DFT results

1. polar o-phase of HfO2 (space group Pca2_1) doped with Ta at 12.5% of cation sites and charge-balanced by vacancies on 3.12% of cation sites, σ = 0, Hf27Ta4O64 SQS (one configuration), monodomain, direction 1 = longest axis, direction 3 = +P defined from the fluorite structure: r²SCAN (remark: not checked against measurements) elastic constant C44 89 GPa, elastic constant C55 87 GPa, elastic constant C66 128 GPa
2. Pca2₁ ZrO2 with 6.25% Ti on the cation sites, film orientation (001), biaxial strain -1%, alloy model: one Zr30Ti2O64 SQS, domain state: single, tensor axes: 1 = long axis, 3 = P direction from the fluorite reference: r²SCAN+rVV10 (remark: not checked against measurements) elastic constant C44 87 GPa, elastic constant C55 90 GPa, elastic constant C66 133 GPa
3. ZrO2:Sc (Pca2₁, 6.25% cation-site substitution, 1.56% of O sites vacant for charge balance), film orientation (111), biaxial strain 0%, alloy model: one Zr30Sc2O63 SQS, domain state: single, tensor axes: 1 = long axis, 3 = P direction from the fluorite reference: PBEsol (remark: not checked against measurements) elastic constant C44 75 GPa, elastic constant C55 77 GPa, elastic constant C66 110 GPa
4. polar orthorhombic (Pca21) ZrO2 with Mg on 3.12% of the cation sites and compensating vacancies on 1.56% of the O sites, (001) film at +2% biaxial strain, one quasi-random Zr31MgO63 cell, single domain, axis 1 the long one and 3 along the polarization as counted from fluorite: r²SCAN (remark: not checked against measurements) elastic constant C44 73 GPa, elastic constant C55 51 GPa, elastic constant C66 85 GPa
5. HfO2:Sc (Pca2₁, 6.25% cation-site substitution, 1.56% of O sites vacant for charge balance), film orientation (001), biaxial strain +2%, alloy model: one Hf30Sc2O63 SQS, domain state: single, tensor axes: 1 = long axis, 3 = P direction from the fluorite reference: r²SCAN+rVV10 (remark: not checked against measurements) elastic constant C44 86 GPa, elastic constant C55 73 GPa, elastic constant C66 108 GPa
6. polar orthorhombic (Pca21) ZrO2 with La on 12.5% of the cation sites and Ta on 12.5% of the cation sites, stress-free, one quasi-random Zr24La4Ta4O64 cell, single domain, axis 1 the long one and 3 along the polarization as counted from fluorite: r²SCAN+rVV10 (remark: not checked against measurements; the polar phase is strongly distorted) elastic constant C44 61 GPa, elastic constant C55 15 GPa, elastic constant C66 62 GPa
7. polar orthorhombic (Pca21) HfO2 with Ce on 6.25% of the cation sites, (111) film at +3% biaxial strain, one quasi-random Hf30Ce2O64 cell, single domain, axis 1 the long one and 3 along the polarization as counted from fluorite: PBEsol (remark: not checked against measurements) elastic constant C44 75 GPa, elastic constant C55 41 GPa, elastic constant C66 90 GPa
8. Hf0.5Zr0.5O2:Y (Pca2₁, 6.25% cation-site substitution, 1.56% of O sites vacant for charge balance), film orientation (001), biaxial strain -1%, alloy model: one Hf15Zr15Y2O63 SQS, domain state: single, tensor axes: 1 = long axis, 3 = P direction from the fluorite reference: PBEsol (remark: not checked against measurements) elastic constant C44 82 GPa, elastic constant C55 82 GPa, elastic constant C66 120 GPa
9. polar orthorhombic (Pca21) Hf0.5Zr0.5O2 with uncompensated vacancies on 1.56% of the O sites, (111) film at -2% biaxial strain, one quasi-random Hf16Zr16O63 cell, single domain, axis 1 the long one and 3 along the polarization as counted from fluorite: LDA (remark: not checked against measurements) elastic constant C44 93 GPa, elastic constant C55 106 GPa, elastic constant C66 145 GPa
10. polar orthorhombic (Pca21) Hf0.5Zr0.5O2 with C on 3.12% of the cation sites, stress-free, one quasi-random Zr16Hf15CO64 cell, single domain, axis 1 the long one and 3 along the polarization as counted from fluorite: HSE06 (remark: not checked against measurements) elastic constant C44 85 GPa, elastic constant C55 79 GPa, elastic constant C66 116 GPa
11. Pca2₁ ZrO2 with 18.8% Ti on the cation sites, σ = 0, Zr26Ti6O64 SQS (one configuration), monodomain, direction 1 = longest axis, direction 3 = +P defined from the fluorite structure: r²SCAN (remark: not checked against measurements) elastic constant C44 74 GPa, elastic constant C55 41 GPa, elastic constant C66 91 GPa
12. ZrO2:Bi (Pca2₁, 12.5% cation-site substitution, 3.12% of O sites vacant for charge balance), σ = 0, Zr28Bi4O62 SQS (one configuration), monodomain, direction 1 = longest axis, direction 3 = +P defined from the fluorite structure: r²SCAN+rVV10 (remark: not checked against measurements) elastic constant C44 75 GPa, elastic constant C55 45 GPa, elastic constant C66 94 GPa
13. Hf0.5Zr0.5O2:Mg (Pca2₁, 3.12% cation-site substitution, 1.56% of O sites vacant for charge balance), film orientation (111), biaxial strain -2%, alloy model: one Zr16Hf15MgO63 SQS, domain state: single, tensor axes: 1 = long axis, 3 = P direction from the fluorite reference: PBEsol (remark: not checked against measurements) elastic constant C44 83 GPa, elastic constant C55 87 GPa, elastic constant C66 122 GPa
14. ZrO2:Ga (Pca2₁, 6.25% cation-site substitution, 1.56% of O sites vacant for charge balance), σ = 0, Zr30Ga2O63 SQS (one configuration), monodomain, direction 1 = longest axis, direction 3 = +P defined from the fluorite structure: HSE06 (remark: not checked against measurements) elastic constant C44 73 GPa, elastic constant C55 52 GPa, elastic constant C66 91 GPa
15. Hf0.5Zr0.5O2:(Lu,Ta) in the polar Pca2₁ phase, on 3.12% and 3.12% of cation sites respectively, σ = 0, Hf15Zr15LuTaO64 SQS (one configuration), monodomain, direction 1 = longest axis, direction 3 = +P defined from the fluorite structure: PBEsol (remark: not checked against measurements) elastic constant C44 86 GPa, elastic constant C55 87 GPa, elastic constant C66 126 GPa
16. HfO2:Ca (Pca2₁, 3.12% cation-site substitution, 1.56% of O sites vacant for charge balance), film orientation (111), biaxial strain -2%, alloy model: one Hf31CaO63 SQS, domain state: single, tensor axes: 1 = long axis, 3 = P direction from the fluorite reference: PBEsol (remark: not checked against measurements) elastic constant C44 89 GPa, elastic constant C55 90 GPa, elastic constant C66 128 GPa
17. Hf0.5Zr0.5O2:Er (Pca2₁, 6.25% cation-site substitution, 1.56% of O sites vacant for charge balance), film orientation (111), biaxial strain -2%, alloy model: one Hf15Zr15Er2O63 SQS, domain state: single, tensor axes: 1 = long axis, 3 = P direction from the fluorite reference: PBEsol (remark: not checked against measurements) elastic constant C44 82 GPa, elastic constant C55 83 GPa, elastic constant C66 119 GPa
18. Hf0.5Zr0.5O2:(Sc,Ta) in the polar Pca2₁ phase, on 3.12% and 3.12% of cation sites respectively, σ = 0, Hf15Zr15ScTaO64 SQS (one configuration), monodomain, direction 1 = longest axis, direction 3 = +P defined from the fluorite structure: HSE06 (remark: not checked against measurements) elastic constant C44 94 GPa, elastic constant C55 86 GPa, elastic constant C66 128 GPa
19. HfO2:Sr (Pca2₁, 3.12% cation-site substitution, 1.56% of O sites vacant for charge balance), film orientation (001), biaxial strain +2%, alloy model: one Hf31SrO63 SQS, domain state: single, tensor axes: 1 = long axis, 3 = P direction from the fluorite reference: PBEsol (remark: not checked against measurements) elastic constant C44 81 GPa, elastic constant C55 63 GPa, elastic constant C66 99 GPa
20. polar orthorhombic (Pca21) ZrO2 with Ca on 3.12% of the cation sites and Nb on 6.25% of the cation sites, stress-free, one quasi-random Zr29Nb2CaO64 cell, single domain, axis 1 the long one and 3 along the polarization as counted from fluorite: LDA (remark: not checked against measurements) elastic constant C44 84 GPa, elastic constant C55 91 GPa, elastic constant C66 128 GPa
21. Pca2₁ ZrO2 with 3.12% Si on the cation sites, σ = 0, Zr31SiO64 SQS (one configuration), monodomain, direction 1 = longest axis, direction 3 = +P defined from the fluorite structure: r²SCAN (remark: not checked against measurements) elastic constant C44 78 GPa, elastic constant C55 64 GPa, elastic constant C66 105 GPa
22. polar orthorhombic (Pca21) HfO2 with Mg on 3.12% of the cation sites and compensating vacancies on 1.56% of the O sites, (111) film at -3% biaxial strain, one quasi-random Hf31MgO63 cell, single domain, axis 1 the long one and 3 along the polarization as counted from fluorite: PBEsol (remark: not checked against measurements) elastic constant C44 87 GPa, elastic constant C55 93 GPa, elastic constant C66 130 GPa
23. polar orthorhombic (Pca21) HfO2 with Al on 6.25% of the cation sites and compensating vacancies on 1.56% of the O sites, (111) film at -1% biaxial strain, one quasi-random Hf30Al2O63 cell, single domain, axis 1 the long one and 3 along the polarization as counted from fluorite: PBEsol (remark: not checked against measurements) elastic constant C44 74 GPa, elastic constant C55 65 GPa, elastic constant C66 105 GPa
24. Al–Ce co-doped polar o-phase Hf0.5Zr0.5O2 (Pca2_1) with Al on 12.5% and Ce on 6.25% of cation sites, compensated by vacancies on 3.12% of O sites, σ = 0, Hf13Zr13Al4Ce2O62 SQS (one configuration), monodomain, direction 1 = longest axis, direction 3 = +P defined from the fluorite structure: PBEsol (remark: not checked against measurements) elastic constant C44 63 GPa, elastic constant C55 50 GPa, elastic constant C66 80 GPa